First-principles data

amorphous SiO2 film surface with an areal OH density of 4.1/nm², trichloro(cyclopentadienyl)hafnium adsorbed on a full inhibitor layer of (dimethylamino)trimethylsilane (bound by SiMe3(NMe2) + H* → SiC3H9* + C2H7N; 2.8 per nm²), surface cell area 1.45 nm² | ωB97M-V//r2SCAN+rVV10 (remark: not checked against measurements; one patch of a glass that a learned potential made; the slab has a lower form) | E_ads of the molecule (negative = bound) -0.69 eV
clean W(110) surface, bis(acetylacetonato)dioxomolybdenum adsorbed, surface cell area 1.48 nm² | rev-vdW-DF2//r2SCAN+rVV10 (remark: this method missed its lab check on desorption; the adsorbed molecule has a nearly broken bond) | E_ads of the molecule (negative = bound) -5.32 eV
amorphous Al2O3 film surface with an areal OH density of 7.2/nm², HfCl4 adsorbed on a full inhibitor layer of ethanol (bound by EtOH + OH* → C2H5O* + H2O; 5.4 per nm²), surface cell area 1.11 nm² | r2SCAN+rVV10 (remark: not checked against measurements; one patch of a glass that a learned potential made; the slab has a lower form) | E_ads of the molecule (negative = bound) -0.97 eV
NH2/NH-terminated amorphous Si3N4 (4.3 NH2/nm², 4.3 NH/nm²), Mo(CO)6 adsorbed on a full inhibitor layer of 1,2,4-triazole (bound by triazole + NH2* → C2H2N3* + NH3; 3.4 per nm²), surface cell area 1.16 nm² | rev-vdW-DF2//r2SCAN+rVV10 (remark: not checked against measurements; one patch of a glass that a learned potential made; the slab has a lower form) | E_ads of the molecule (negative = bound) -0.53 eV
clean Ru(0001) surface, bis(acetylacetonato)dicarbonylruthenium adsorbed on a full inhibitor layer of (dimethylamino)trimethylsilane (bound by SiMe3(NMe2) → SiC5H14N* + ½ H2; 1.9 per nm²), surface cell area 1.57 nm² | r2SCAN+rVV10 (remark: not checked against measurements; the inhibitors move aside, over an unknown barrier) | E_ads of the molecule (negative = bound) -1.51 eV
chlorinated (-111) surface of monoclinic HfO2 with terminal and bridging Cl coverages of 2.3 and 6.9 nm⁻², respectively, bis(cyclopentadienyl)ruthenium adsorbed, surface cell area 1.31 nm² | HSE06-D3(BJ)//r2SCAN+rVV10 (remark: not checked against measurements; includes the strain of a crowded layer) | E_ads of the molecule (negative = bound) -0.61 eV